Computed values

formula; system; theory; remark; electron-impact TICS at 15 eV [Å²]; electron-impact TICS at 20 eV [Å²]; electron-impact TICS at 30 eV [Å²]; electron-impact TICS at 50 eV [Å²]; electron-impact TICS at 70 eV [Å²]; electron-impact TICS at 100 eV [Å²]
gaseous GeH2F2; name: difluorogermane; binary-encounter-Bethe (BEB) theory on G0W0 levels//ωB97X-D3(BJ); not checked against measurements; 0.118; 1.14; 3.08; 4.96; 5.63; 5.83
gaseous ZrF4(OMe2); name: (dimethyl ether)tetrafluorozirconium; binary-encounter-Bethe (BEB) theory on G0W0 levels//ωB97X-D3(BJ); not checked against measurements; 0.348; 3.10; 8.02; 13.1; 15.1; 15.8
gaseous GeF2Cl2; name: dichlorodifluorogermane; binary-encounter-Bethe (BEB) theory on G0W0 levels//ωB97X-D3(BJ); not checked against measurements; 0.538; 2.71; 6.31; 9.66; 10.6; 10.7
gaseous CH2FCN; name: fluoroacetonitrile; binary-encounter-Bethe (BEB) theory on G0W0 levels//ωB97X-D3(BJ); not checked against measurements; 0.250; 1.37; 3.50; 5.67; 6.42; 6.60
gaseous XeF3; name: xenon trifluoride; binary-encounter-Bethe (BEB) theory on G0W0 levels//ωB97X-D3(BJ); not checked against measurements; 0.228; 1.63; 4.16; 6.77; 7.77; 8.11